Calculated properties

ZnGe3Sb2 (P-42_1m) was studied in DFT-r2SCAN, where its shear modulus G equals 25 GPa and its Young modulus equals 66 GPa.
ZrMnCo2As2 (I-42d) was studied in DFT-r2SCAN, where its shear modulus G equals 72 GPa and its Young modulus equals 185 GPa.
Within r2SCAN+rVV10, AgBi4Te2 (P-3m1) is found to have a shear modulus G of 18 GPa and a Young modulus of 48 GPa.
Zn2PtO4 (P2/c) was studied in DFT-r2SCAN, where its shear modulus G equals 58 GPa and its Young modulus equals 156 GPa.
Within DFT-r2SCAN, TaCuSi (P-62m) is found to have a shear modulus G of 65 GPa and a Young modulus of 175 GPa.
LiMgZnPS (P3m1) was studied in DFT-PBEsol, where its shear modulus G equals 41 GPa and its Young modulus equals 102 GPa.
Within DFT-r2SCAN, Sr2IrIn2As3 (P-6m2) is found to have a shear modulus G of 32 GPa and a Young modulus of 82 GPa.
PtGaO2 (P63/mmc) was studied in DFT-r2SCAN, where its shear modulus G equals 96 GPa and its Young modulus equals 252 GPa.
Within DFT-r2SCAN, NdRhSe3 (P2_1/m) is found to have a shear modulus G of 30 GPa and a Young modulus of 79 GPa.
TiSnO3 (I4) was studied in DFT-r2SCAN, where its shear modulus G equals 38 GPa and its Young modulus equals 95 GPa.
wolframite-type GaTaO4 (P2/c) was studied in DFT-r2SCAN, where its shear modulus G equals 95 GPa and its Young modulus equals 250 GPa.
HfTi2VCN3 (P4/mmm) was studied in DFT-r2SCAN, where its shear modulus G equals 189 GPa and its Young modulus equals 457 GPa.
Within r2SCAN+U, MnCO3 (P2/c) is found to have a shear modulus G of 35 GPa and a Young modulus of 94 GPa.
CaPt3O6 (C2/m) was studied in DFT-r2SCAN, where its shear modulus G equals 42 GPa and its Young modulus equals 110 GPa.
BeP2N4 (I-42d) was studied in DFT-r2SCAN, where its shear modulus G equals 185 GPa and its Young modulus equals 448 GPa.
Within r2SCAN+U, Cs2SrVO4 (P2_1/m) is found to have a shear modulus G of 14 GPa and a Young modulus of 38 GPa.
MAX-phase Hf2AlC was studied in DFT-PBEsol, where its shear modulus G equals 111 GPa and its Young modulus equals 264 GPa.
Within DFT-PBEsol, Mg3AlHfTi3N8 (R-3m) is found to have a shear modulus G of 167 GPa and a Young modulus of 403 GPa.
Within r2SCAN+rVV10, CsAlTe2 (C2/c) is found to have a shear modulus G of 9 GPa and a Young modulus of 24 GPa.
SnTaS3 (Pnma) was studied in DFT-r2SCAN, where its shear modulus G equals 18 GPa and its Young modulus equals 43 GPa.
LiC6 (P6/mmm) was studied in r2SCAN+rVV10, where its shear modulus G equals 130 GPa and its Young modulus equals 310 GPa.
Within DFT-r2SCAN, AlSbO4 (Cmm2) is found to have a shear modulus G of 130 GPa and a Young modulus of 327 GPa.
Within DFT-r2SCAN, bixbyite Y2O3 is found to have a shear modulus G of 66 GPa and a Young modulus of 173 GPa. Experiment gives it a shear modulus of 65 GPa and a Young's modulus of 179 GPa (cubic, ceramic).
IrB (F-43m) was studied in r2SCAN+rVV10, where its shear modulus G equals 40 GPa and its Young modulus equals 114 GPa.
AgMn4O8 (Cm) was studied in DFT-r2SCAN, where its shear modulus G equals 44 GPa and its Young modulus equals 120 GPa.
Within DFT-r2SCAN, ScGa3S6 (P-31c) is found to have a shear modulus G of 12 GPa and a Young modulus of 29 GPa.
Mg2FeF6 (P4_2/mnm) was studied in r2SCAN+U, where its shear modulus G equals 46 GPa and its Young modulus equals 120 GPa.
YAu2Be2 (P4/nmm) was studied in DFT-PBEsol, where its shear modulus G equals 29 GPa and its Young modulus equals 80 GPa.
BeGeP2 (Pna2_1) was studied in DFT-r2SCAN, where its shear modulus G equals 70 GPa and its Young modulus equals 168 GPa.
NaLuO2 (R-3m) was studied in DFT-r2SCAN, where its shear modulus G equals 66 GPa and its Young modulus equals 162 GPa.
full-Heusler Ru2MnGe was studied in DFT-r2SCAN, where its shear modulus G equals 127 GPa and its Young modulus equals 324 GPa.
Ga4WO6Se2 (Pm) was studied in r2SCAN+rVV10, where its shear modulus G equals 47 GPa and its Young modulus equals 119 GPa.